Computed values

crystal & symmetry & case & theory & remark & excess volume per unit fault area, ΔV/A [Å] \\
\hline
Rh (rhodium metal) & #225 & extrinsic-type stacking fault on the (111) plane & r2SCAN & rough & 0.00 \\